PBEsol predicts that orthorhombic In<sub>4</sub>Ga<sub>2</sub>P<sub>3</sub>Bi<sub>3</sub> in Pmm2 has a formation energy of 0.0 eV per atom. optB88-vdW gives orthorhombic Mg<sub>4</sub>Te<sub>3</sub>Se in Pmm2 (remark: doubtful: it includes the strain energy of another functional's geometry) a formation energy of -1.1 eV per atom. HSE06+D3(BJ) gives monoclinic ZrTiTe<sub>4</sub>Br<sub>4</sub> in C2 a formation energy of -1.0 eV per atom. r²SCAN+D3(BJ) gives trigonal W<sub>3</sub>SnS<sub>7</sub>Se in P3m1 a formation energy of -0.7 eV per atom. LDA gives triclinic CaMnBrCl<sub>5</sub> in P1 (remark: doubtful: it includes the strain energy of another functional's geometry) a formation energy of -1.7 eV per atom. MS-PBEl gives TiAuGa2 in P4/mmm a formation energy of -0.5 eV per atom. HSE06 predicts that tetragonal MgTaRu<sub>2</sub> in P4/mmm has a formation energy of -0.5 eV per atom. PBEsol gives hexagonal IrCu<sub>3</sub> in P-6m2 a formation energy of 0.1 eV per atom. PBEsol gives tetragonal NaMgP in P4/nmm a formation energy of -0.6 eV per atom. PET-OMat-S (machine-learned potential) gives rhombohedral CuZr<sub>2</sub>N in R-3m a formation energy of -0.9 eV per atom. HSE06 gives Pt2CuAl2 in P3m1 a formation energy of -0.8 eV per atom. r²SCAN+rVV10 predicts that monoclinic Sc<sub>2</sub>CuAgSn<sub>2</sub>S<sub>6</sub> in Cm has a formation energy of -1.2 eV per atom.